Calculated properties

- Si(100)-(2×1) surface with every surface dimer terminated by one H per atom, etch step (*Si)2(*SiH)SiF + HF(g) + HF(g) → (*Si)(*SiH)SiF2 + *SiH + HF(g) (HF breaking the Si-Si back bond, with a second HF as the proton's relay), lateral cell area of 1.18 nm²: RPBE//r²SCAN+rVV10 (remark: r2SCAN+rVV10 missed its lab check on barriers; the relay never takes the proton) reverse barrier (from the adsorbed products) 1.77 eV
- (101)-oriented SiO₂ in the alpha-cristobalite phase with 4.9 surface F atoms per nm², etch step (*O)SiF3 + HF(g) + NH3(g) → *OH + NH3(g) + SiF4(g) (HF breaking the last Si-O back bond, with NH3 as the proton's relay; once the site has reacted with 2 HF), periodic slab with a lateral area of 1.63 nm²: rev-vdW-DF2//r²SCAN+rVV10 (remark: r2SCAN+rVV10 missed its lab check on barriers; a barrierless path may exist; a higher saddle may lie on the way; the saddle covers only a later part of the step; the saddle covers only part of the step) reverse barrier (from the adsorbed products) 0.08 eV
- near-interface Si dangling bond with three O back-bonds at SiO₂/Si(110), 4.3 Å into the amorphous SiO2 from interface 2, total charge 0, reaction: Si-H + HCl → Si-Cl + H2: HISS (remark: one path at one site in one model; not checked against measurements) reverse barrier 2.71 eV
- β-Si₃N₄(0001) surface with 6.0 F atoms and 6.0 NH groups per nm², etch step (*N)2SiF2 + H2O(g) → (*N)SiF2(OH) + *NH (H2O breaking the Si-N back bond; once the site has reacted with 1 HF; the site also has a dative bond to *NH2), periodic slab with a lateral area of 1.50 nm²: r²SCAN+rVV10 (remark: this method missed its lab check on barriers; a higher saddle may lie on the way; a lower path may exist; other bonds change too) reverse barrier 1.90 eV
- clean InN(0001)-(2×2) with In adatoms, reaction C3H8(g) → CH(CH3)2* + H* (dissociative adsorption; CH(CH3)2 goes to the In adatom and H to the In rest atom) at an adatom and the nearest rest atom (bare In and bare In), 1.30 nm² slab cell: RPBE//r²SCAN+rVV10 (remark: r2SCAN+rVV10 missed its lab check on barriers; the path was followed in a higher electronic state) reverse barrier 1.59 eV
- Si-centred dangling bond with C₃ back-bonds near the nitrogen-incorporated SiO₂/4H-SiC polar-face interfaces, 0.7 Å into the 4H-SiC from interface 1, the Si face, (0001), of 4H-SiC against nitrided SiO2, total charge 0, reaction: Si• + NH3 → Si-NH2 + H: HSE06 (remark: one path at one site in one model; the bonds that change differ from those named; not checked against measurements) reverse barrier 0.29 eV